{"compound": "wurtzite Al₀.₇₅Sc₀.₂₅N with 2.08% Zn on the cation sublattice and 2.08% O on the anion sublattice", "system": "stress-free, single Al₃₅Sc₁₂ZnN₄₇O special quasirandom structure, collective polarization reversal through the hexagonal-BN-like intermediate", "method": "PBEsol", "remark": "the same calculation in r2SCAN+rVV10 missed its lab check; real films switch at far lower fields", "theoretical intrinsic coercivity from the steepest slope of the polarization-reversal path, forward [MV/cm]": 13.8, "intrinsic coercive field from the maximum slope of the switching path, backward [MV/cm]": 13.5}
{"compound": "HfO₂:Zr in the polar orthorhombic phase at 25% cation substitution, the dopants filling adjacent (010) cation planes in turn", "system": "σ = 0, Hf₂₄Zr₈O₆₄ cell, uniform +P → tetragonal → −P switching", "method": "r2SCAN", "remark": "the same calculation in r2SCAN+rVV10 missed its lab check; real films switch at far lower fields", "theoretical intrinsic coercivity from the steepest slope of the polarization-reversal path, forward [MV/cm]": 17.1, "intrinsic coercive field from the maximum slope of the switching path, backward [MV/cm]": 16.7}
{"compound": "vacancy-compensated Sc-doped Pca2₁ Hf₀.₅Zr₀.₅O₂, Sc on 6.25% of cation sites and vacancies on 1.56% of O sites", "system": "(001) epitaxial film, biaxial strain of +1%, alloy modelled by one Hf₁₅Zr₁₅Sc₂O₆₃ SQS, spatially uniform switching via a tetragonal structure", "method": "LDA", "remark": "the same calculation in r2SCAN+rVV10 missed its lab check; real films switch at far lower fields", "theoretical intrinsic coercivity from the steepest slope of the polarization-reversal path, forward [MV/cm]": 11.3, "intrinsic coercive field from the maximum slope of the switching path, backward [MV/cm]": 10.8}
{"compound": "wurtzite GaN co-doped with Zn (25% of cation sites) and Hf (25% of cation sites)", "system": "stress-free, single Ga₂₄Zn₁₂Hf₁₂N₄₈ special quasirandom structure, collective polarization reversal through the hexagonal-BN-like intermediate", "method": "LDA", "remark": "the same calculation in r2SCAN+rVV10 missed its lab check; real films switch at far lower fields", "theoretical intrinsic coercivity from the steepest slope of the polarization-reversal path, forward [MV/cm]": 17.0, "intrinsic coercive field from the maximum slope of the switching path, backward [MV/cm]": 18.0}
{"compound": "polar orthorhombic (Pca21) HfO2 with Al on 6.25% of the cation sites and compensating vacancies on 1.56% of the O sites", "system": "(111) film at -2% biaxial strain, one quasi-random Hf30Al2O63 cell, uniform polarization reversal with the polar and spacer layers swapping roles", "method": "LDA", "remark": "the same calculation in r2SCAN+rVV10 missed its lab check; the polar phase is strongly distorted; the saddle didn't fully converge; real films switch at far lower fields", "theoretical intrinsic coercivity from the steepest slope of the polarization-reversal path, forward [MV/cm]": 4.4, "intrinsic coercive field from the maximum slope of the switching path, backward [MV/cm]": 5.6}
{"compound": "polar orthorhombic (Pca2_1) Hf₀.₅Zr₀.₅O₂, Al on 12.5% of cation sites, Ge on 6.25% of cation sites, compensating O vacancies on 3.12% of O sites", "system": "fully relaxed at zero stress, one Hf₁₃Zr₁₃Al₄Ge₂O₆₂ special quasirandom structure, uniform switching path that exchanges the polar and spacer layers", "method": "PBEsol", "remark": "the same calculation in r2SCAN+rVV10 missed its lab check; the polar phase is strongly distorted; another path to the same state is lower; real films switch at far lower fields", "theoretical intrinsic coercivity from the steepest slope of the polarization-reversal path, forward [MV/cm]": 9.1, "intrinsic coercive field from the maximum slope of the switching path, backward [MV/cm]": 11.3}
{"compound": "wurtzite AlN with Mg on 25% of the cation sites and Ta on 12.5% of the cation sites", "system": "(0001) film at +1% biaxial strain, one quasi-random Al30Mg12Ta6N48 cell, uniform polarization reversal through the layered hexagonal structure", "method": "r2SCAN", "remark": "the same calculation in r2SCAN+rVV10 missed its lab check; real films switch at far lower fields", "theoretical intrinsic coercivity from the steepest slope of the polarization-reversal path, forward [MV/cm]": 17.6, "intrinsic coercive field from the maximum slope of the switching path, backward [MV/cm]": 16.4}
{"compound": "vacancy-compensated Y-doped Pca2₁ Hf₀.₅Zr₀.₅O₂, Y on 6.25% of cation sites and vacancies on 1.56% of O sites", "system": "(111) epitaxial film, biaxial strain of +2%, alloy modelled by one Hf₁₅Zr₁₅Y₂O₆₃ SQS, spatially uniform switching via a tetragonal structure", "method": "LDA", "remark": "the same calculation in r2SCAN+rVV10 missed its lab check; real films switch at far lower fields", "theoretical intrinsic coercivity from the steepest slope of the polarization-reversal path, forward [MV/cm]": 7.7, "intrinsic coercive field from the maximum slope of the switching path, backward [MV/cm]": 7.0}
{"compound": "polar orthorhombic (Pca21) ZrO2 with Mg on 3.12% of the cation sites and compensating vacancies on 1.56% of the O sites", "system": "(111) film at -1% biaxial strain, one quasi-random Zr31MgO63 cell, uniform polarization reversal through the tetragonal structure", "method": "PBEsol", "remark": "the same calculation in r2SCAN+rVV10 missed its lab check; real films switch at far lower fields", "theoretical intrinsic coercivity from the steepest slope of the polarization-reversal path, forward [MV/cm]": 8.6, "intrinsic coercive field from the maximum slope of the switching path, backward [MV/cm]": 6.8}
{"compound": "Hf₀.₅Zr₀.₅O₂:(Sc,Ta) in the polar Pca2₁ phase, on 12.5% and 12.5% of cation sites respectively", "system": "fully relaxed at zero stress, one Hf₁₂Zr₁₂Sc₄Ta₄O₆₄ special quasirandom structure, uniform switching path that exchanges the polar and spacer layers", "method": "r2SCAN+rVV10", "remark": "this method missed its lab check; another path to the same state is lower; real films switch at far lower fields", "theoretical intrinsic coercivity from the steepest slope of the polarization-reversal path, forward [MV/cm]": 13.5, "intrinsic coercive field from the maximum slope of the switching path, backward [MV/cm]": 14.0}
{"compound": "polar orthorhombic (Pca21) HfO2 with Ca on 3.12% of the cation sites and compensating vacancies on 1.56% of the O sites", "system": "(111) film at +1% biaxial strain, one quasi-random Hf31CaO63 cell, uniform polarization reversal with the polar and spacer layers swapping roles", "method": "r2SCAN", "remark": "the same calculation in r2SCAN+rVV10 missed its lab check; another path to the same state is lower; real films switch at far lower fields", "theoretical intrinsic coercivity from the steepest slope of the polarization-reversal path, forward [MV/cm]": 12.5, "intrinsic coercive field from the maximum slope of the switching path, backward [MV/cm]": 10.9}
{"compound": "Ce-doped polar orthorhombic Hf₀.₅Zr₀.₅O₂ (Pca2₁) with Ce on 6.25% of cation sites", "system": "(001) epitaxial film, biaxial strain of -3%, alloy modelled by one Hf₁₅Zr₁₅Ce₂O₆₄ SQS, spatially uniform switching via a tetragonal structure", "method": "LDA", "remark": "the same calculation in r2SCAN+rVV10 missed its lab check; real films switch at far lower fields", "theoretical intrinsic coercivity from the steepest slope of the polarization-reversal path, forward [MV/cm]": 11.1, "intrinsic coercive field from the maximum slope of the switching path, backward [MV/cm]": 10.6}
{"compound": "Ce-doped polar orthorhombic HfO₂ (Pca2₁) with Ce on 6.25% of cation sites", "system": "(111) film, -3% biaxial strain, Hf₃₀Ce₂O₆₄ SQS cell, homogeneous polarization switching with polar and spacer layers interchanged", "method": "PBEsol", "remark": "the same calculation in r2SCAN+rVV10 missed its lab check; real films switch at far lower fields", "theoretical intrinsic coercivity from the steepest slope of the polarization-reversal path, forward [MV/cm]": 7.9, "intrinsic coercive field from the maximum slope of the switching path, backward [MV/cm]": 8.0}
{"compound": "wurtzite AlN doped with Zr (18.8% of cation sites), charge-compensated by cation vacancies (6.25% of cation sites)", "system": "stress-free, single Al₃₆Zr₉N₄₈ special quasirandom structure, collective polarization reversal through the hexagonal-BN-like intermediate", "method": "r2SCAN", "remark": "the same calculation in r2SCAN+rVV10 missed its lab check; real films switch at far lower fields", "theoretical intrinsic coercivity from the steepest slope of the polarization-reversal path, forward [MV/cm]": 18.6, "intrinsic coercive field from the maximum slope of the switching path, backward [MV/cm]": 17.7}
{"compound": "vacancy-compensated Sc-doped Pca2₁ HfO₂, Sc on 6.25% of cation sites and vacancies on 1.56% of O sites", "system": "(001) epitaxial film, biaxial strain of -3%, alloy modelled by one Hf₃₀Sc₂O₆₃ SQS, spatially uniform switching via a tetragonal structure", "method": "r2SCAN+rVV10", "remark": "this method missed its lab check; real films switch at far lower fields", "theoretical intrinsic coercivity from the steepest slope of the polarization-reversal path, forward [MV/cm]": 16.4, "intrinsic coercive field from the maximum slope of the switching path, backward [MV/cm]": 15.8}
{"compound": "polar orthorhombic (Pca2_1) ZrO₂, Y on 3.12% of cation sites, Sc on 3.12% of cation sites, compensating O vacancies on 1.56% of O sites", "system": "zero stress, single Zr₃₀YScO₆₃ SQS, homogeneous polarization switching via Pbcm, O ions crossing the cation planes", "method": "r2SCAN", "remark": "the same calculation in r2SCAN+rVV10 missed its lab check; real films switch at far lower fields", "theoretical intrinsic coercivity from the steepest slope of the polarization-reversal path, forward [MV/cm]": 15.5, "intrinsic coercive field from the maximum slope of the switching path, backward [MV/cm]": 15.1}
{"compound": "Nb/N co-substituted polar orthorhombic Hf₀.₅Zr₀.₅O₂, Nb at 6.25% of the cation sublattice and N at 3.12% of the anion sublattice", "system": "zero stress, single Hf₁₅Zr₁₅Nb₂O₆₂N₂ SQS, homogeneous polarization switching via the tetragonal phase", "method": "LDA", "remark": "the same calculation in r2SCAN+rVV10 missed its lab check; real films switch at far lower fields", "theoretical intrinsic coercivity from the steepest slope of the polarization-reversal path, forward [MV/cm]": 12.8, "intrinsic coercive field from the maximum slope of the switching path, backward [MV/cm]": 14.1}
{"compound": "Y/F co-substituted polar orthorhombic ZrO₂, Y at 12.5% of the cation sublattice and F at 6.25% of the anion sublattice", "system": "fully relaxed at zero stress, one Zr₂₈Y₄O₆₀F₄ special quasirandom structure, uniform switching path that exchanges the polar and spacer layers", "method": "LDA", "remark": "the same calculation in r2SCAN+rVV10 missed its lab check; real films switch at far lower fields", "theoretical intrinsic coercivity from the steepest slope of the polarization-reversal path, forward [MV/cm]": 13.1, "intrinsic coercive field from the maximum slope of the switching path, backward [MV/cm]": 5.1}
{"compound": "vacancy-compensated Sr-doped Pca2₁ ZrO₂, Sr on 3.12% of cation sites and vacancies on 1.56% of O sites", "system": "(001)-oriented film at -1% epitaxial strain, biaxial, one Zr₃₁SrO₆₃ special quasirandom structure, uniform switching through the Pbcm phase, oxygen ions passing through the cation planes", "method": "PBEsol", "remark": "the same calculation in r2SCAN+rVV10 missed its lab check; real films switch at far lower fields", "theoretical intrinsic coercivity from the steepest slope of the polarization-reversal path, forward [MV/cm]": 15.5, "intrinsic coercive field from the maximum slope of the switching path, backward [MV/cm]": 15.5}
{"compound": "polar orthorhombic (Pca2_1) ZrO₂, Gd on 3.12% of cation sites, Ga on 3.12% of cation sites, compensating O vacancies on 1.56% of O sites", "system": "zero stress, single Zr₃₀GdGaO₆₃ SQS, homogeneous polarization switching via the tetragonal phase", "method": "r2SCAN", "remark": "the same calculation in r2SCAN+rVV10 missed its lab check; real films switch at far lower fields", "theoretical intrinsic coercivity from the steepest slope of the polarization-reversal path, forward [MV/cm]": 5.4, "intrinsic coercive field from the maximum slope of the switching path, backward [MV/cm]": 4.1}
{"compound": "Hf₀.₅Zr₀.₅O₂:(Y,Ta) in the polar Pca2₁ phase, on 6.25% and 6.25% of cation sites respectively", "system": "zero stress, single Hf₁₄Zr₁₄Y₂Ta₂O₆₄ SQS, homogeneous polarization switching via the tetragonal phase", "method": "PBEsol", "remark": "the same calculation in r2SCAN+rVV10 missed its lab check; real films switch at far lower fields", "theoretical intrinsic coercivity from the steepest slope of the polarization-reversal path, forward [MV/cm]": 13.6, "intrinsic coercive field from the maximum slope of the switching path, backward [MV/cm]": 12.4}
{"compound": "wurtzite AlN co-doped with Mg (33.3% of cation sites) and Ta (16.7% of cation sites)", "system": "stress-free, single Al₂₄Mg₁₆Ta₈N₄₈ special quasirandom structure, collective polarization reversal through the hexagonal-BN-like intermediate", "method": "PBEsol", "remark": "the same calculation in r2SCAN+rVV10 missed its lab check; real films switch at far lower fields", "theoretical intrinsic coercivity from the steepest slope of the polarization-reversal path, forward [MV/cm]": 4.6, "intrinsic coercive field from the maximum slope of the switching path, backward [MV/cm]": 5.3}
{"compound": "HfO₂ (polar orthorhombic, Pca2_1) with Zr on 75% of cation sites, dopants filling adjacent cation planes in turn, the planes perpendicular to the orthorhombic c axis of the polar phase", "system": "σ = 0, Zr₂₄Hf₈O₆₄ cell, uniform +P → tetragonal → −P switching", "method": "LDA", "remark": "the same calculation in r2SCAN+rVV10 missed its lab check; real films switch at far lower fields", "theoretical intrinsic coercivity from the steepest slope of the polarization-reversal path, forward [MV/cm]": 12.8, "intrinsic coercive field from the maximum slope of the switching path, backward [MV/cm]": 12.8}
{"compound": "wurtzite AlN doped with 25% In on the cation sites, with the dopants aligned in continuous columns along the c axis", "system": "stress-free conditions, Al₃₆In₁₂N₄₈ computational cell, concerted polarization reversal of the whole cell via the layered hexagonal geometry", "method": "r2SCAN", "remark": "the same calculation in r2SCAN+rVV10 missed its lab check; real films switch at far lower fields", "theoretical intrinsic coercivity from the steepest slope of the polarization-reversal path, forward [MV/cm]": 40.5, "intrinsic coercive field from the maximum slope of the switching path, backward [MV/cm]": 40.5}